formula & symmetry & system & theory & remark & relative energy vs. P3m1 ordering [meV/atom] \\
\hline
WSSe & P-3m1 & P-3m1 configuration, 15% heteroatomic pairs & rev-vdW-DF2 & - & 2.068 \\
In$_4$Se$_3$S & P-3m1 & P-3m1 configuration, 0% heteroatomic pairs & PBEsol+D3 & doubtful: it includes the strain energy of another functional's geometry & -0.344 \\
CrTiNbN3 & P-3m1 & P-3m1 order with 0% unlike pairs & PET-OMat-S (machine-learned potential) & - & 12.39 \\
Mo$_2$Cr$_2$CN$_3$ & P-6m2 & P-6m2 configuration, 15% heteroatomic pairs & LDA & doubtful: it includes the strain energy of another functional's geometry & 17.57 \\
Sn$_3$S$_2$Se$_4$ & P-3m1 & P-3m1 configuration, 33% heteroatomic pairs & r²SCAN+D3(BJ) & - & 0.271 \\
W$_2$SSe$_3$ & P-3m1 & - & GFN1-xTB (tight binding) & - & 4.510 \\
WTeMoO$_9$ & P-3m1 & P-3m1 configuration, 100% heteroatomic pairs & HSE & doubtful: it includes the strain energy of another functional's geometry & -0.006 \\
Al$_4$TeSe$_2$S & P31m & - & r²SCAN+rVV10 & doubtful: it includes the strain energy of another functional's geometry & -28.29 \\
indium aluminum nitride InAlN$_2$ & Cm & Cm configuration, 58% heteroatomic pairs & GGA-PBEsol & - & -40.43 \\
ScInN2 & R-3m & - & PET-OMat-S (machine-learned potential) & - & 9.405 \\
Mo$_2$SSe$_3$ & P-6m2 & - & PET-OMAD-S+D3(BJ) (machine-learned potential) & - & -0.092 \\
MoSSe & P-6m2 & P-6m2 configuration, 5% heteroatomic pairs & PW91 & doubtful: it includes the strain energy of another functional's geometry & 0.036 \\